Computed values

crystal & symmetry & system & theory & remark & result \\
\hline
Si$_6$C$_5$Ge & Pmm2 & substitutional boron on the carbon site (site 3 of 3), 20% B & r²SCAN & - & unit-cell parameter a 3.103 Å; lattice constant b 9.838 Å; cell length c 4.731 Å; average of the 4 shortest interatomic distances from the doping site 2.027 Å; relative change in volume per atom 3.445 % \\
GaP & P3m1 & substitutional tellurium on the phosphorus site, 1 in 18 & PBE & doubtful & energy of substitution 1.34 eV \\
InNi$_2$ZrMg & Cmmm & - & LDA & - & theoretical band gap 0.00 eV \\
ordered Zr$_{0.25}$Hf$_{0.5}$Ti$_{0.25}$O$_2$ & P$\bar{1}$ & - & optB88-vdW & - & E$_f$ -3.72 eV/atom \\